First-principles data

With HSE06, we obtain for HfS2 (hafnium(IV) sulfide) [P-3m1] (using the HfSe2 cell parameters) a calculated Eg of 2.1 eV. As measured, unstrained HfS2 (P-3m1) has a band gap of 1.96 eV.
With PBE, we obtain for NaLiNb2Se6 [R32] (at p = 3 GPa) a calculated Eg of 0.0 eV.
Calculations on LiAg2 [Fd-3m] (+1% biaxial strain in the (001) plane) with AM05 yield a calculated Eg of 0.0 eV.
Calculations on MoSTe [R3m] (+2.4% (0001) biaxial strain) with HSEsol yield a calculated Eg of 0.7 eV.
With RPBE, we obtain for CdHgTe2 [P-6m2] (at 2 GPa) a calculated Eg of 0.0 eV.
Calculations on CdZn3S2Se2 [P3m1] (at p = 8 GPa) with HSE06@PBE yield a calculated Eg of 1.9 eV.
Calculations on a two-dimensional crystal of Bi3SbSe6 with HSE06 yield a calculated Eg of 1.2 eV.
With HSE06, we obtain for Ba3ZrTi2O9 [Pmm2] a calculated Eg of 3.6 eV.
Calculations on CSi5 [I-4m2] (+0.75% shear strain between [100] and [001]) with PBEsol yield a calculated Eg of 0.0 eV.
With RPBE, we obtain for SnReSe4 [P-3m1] a calculated Eg of 0.0 eV.
With RPBE+U, we obtain for CaTiO3 (calcium titanium trioxide) [P4mm] (remark: doubtful: it relaxed to a cell whose proportions differ from the given one's by over 8%) a calculated Eg of 3.0 eV. Measurements on CaTiO3 (perovskite, Pnma) find a band gap of 3.56 eV.
With HSE06@PBE, we obtain for β-trisilicon tetranitride [P63/m] ((10-10) in-plane biaxial strain of +2%, no out-of-plane cell relaxation) a calculated Eg of 5.4 eV. When unstrained Si3N4 (amorphous) is measured, the band gap is 5.0 eV (stoichiometric).
With PBEsol, we obtain for W3MoO12 [P4mm] (at 12 GPa) a calculated Eg of 0.3 eV.
Calculations on InGa2Al3N6 [P3m1] with PBE+SOC yield a calculated Eg of 1.2 eV.
Calculations on CdTiPAs [R3m] with HSE06 yield a calculated Eg of 1.1 eV.
Calculations on Rb2CrF6 [Fm-3m] with PBEsol yield a calculated Eg of 0.0 eV.